Computed values

crystal & space group & case & functional & result & expt. \\
\hline
hcp yttrium & - & under an applied pressure of 4.5 GPa & AM05 & density of states within about 0.2 eV of the Fermi energy 1.837 states/eV per atom; mean Fermi speed 2.725 10⁵ m/s & - \\
Mo2CSi & P-6m2 & - & DFT-r2SCAN & density of states within about 0.2 eV of the Fermi energy 0.351 states/eV per atom; mean Fermi speed 4.513 10⁵ m/s; VRH shear modulus G 154.5 GPa; Hill Young's modulus E$_{H}$ 389.0 GPa; elastic tensor component C$_{11}$ 407.8 GPa; elastic tensor component C$_{12}$ 174.4 GPa & - \\
rock-salt hafnium monocarbide & - & under an applied pressure of 4 GPa & DFT-PBE & density of states within about 0.2 eV of the Fermi energy 0.142 states/eV per atom & - \\
TaNbMoC2 & R3m & on the lattice of TaVMoC2 & DFT-r2SCAN & density of states within about 0.2 eV of the Fermi energy 0.429 states/eV per atom; ħω_p (directional average) 6.104 eV; intraband plasma energy for polarisation parallel to the basal plane 5.655 eV; ħω_p,c 6.916 eV; ⟨ρλ⟩ (orientational average) 8.572 10⁻¹⁶ Ω m²; basal-plane ρλ 9.456 10⁻¹⁶ Ω m² & - \\
SnSi3 & P-4m2 & on the lattice of GeSi3 & DFT-PBEsol & density of states within about 0.2 eV of the Fermi energy 0.032 states/eV per atom & - \\
gamma titanium aluminide & - & under an applied pressure of 8 GPa & DFT-PBEsol & density of states within about 0.2 eV of the Fermi energy 0.886 states/eV per atom; mean Fermi speed 3.758 10⁵ m/s; VRH shear modulus G 78.22 GPa; Hill Young's modulus E$_{H}$ 199.9 GPa; elastic tensor component C$_{11}$ 246.4 GPa; elastic tensor component C$_{12}$ 83.53 GPa & TiAl (L1_0, P4/mmm) at ambient pressure: Young's modulus 173 GPa (298 K); TiAl (γ, P4/mmm) at ambient pressure: shear modulus 70.1 GPa \\
Ta2Mo2CN & I-4m2 & - & DFT-PBE & density of states within about 0.2 eV of the Fermi energy 0.469 states/eV per atom & - \\
AlB2-type scandium diboride & #191 & - & revPBE & density of states within about 0.2 eV of the Fermi energy 0.311 states/eV per atom; mean Fermi speed 5.946 10⁵ m/s & - \\
TiNbCN & P3m1 & - & WC & density of states within about 0.2 eV of the Fermi energy 0.737 states/eV per atom; mean Fermi speed 2.466 10⁵ m/s & - \\
TiMo$_{2}$ & #139 & - & PBEsol+SOC & density of states within about 0.2 eV of the Fermi energy 0.774 states/eV per atom; mean Fermi speed 4.989 10⁵ m/s & - \\
rock-salt YS & Fm-3m & +2% uniaxial strain along [110] & DFT-PBEsol & density of states within about 0.2 eV of the Fermi energy 0.434 states/eV per atom; mean Fermi speed 8.942 10⁵ m/s; ħω_p (directional average) 6.904 eV; ⟨ρλ⟩ (orientational average) 9.908 10⁻¹⁶ Ω m²; E(ε) − E(0) 1.703 meV atom⁻¹; uniaxial stress (tension positive) 1.548 GPa & - \\
CaAl$_{2}$Si$_{2}$ & #164 & - & vdW-DF-C09 & density of states within about 0.2 eV of the Fermi energy 0.138 states/eV per atom & - \\